Computed values

Crystal, Case, Theory, Net spin on all the C atoms [electrons], Net spin on all the Re atoms [electrons], Net spin on all the Si atoms [electrons]
4H-SiC, "Re_Si, 4H polytype, silicon k site, +2 charge state, spin-1/2, approximate point group C1", DD-PBE0 on HSE06 geometries, 0.15, 0.67, 0.18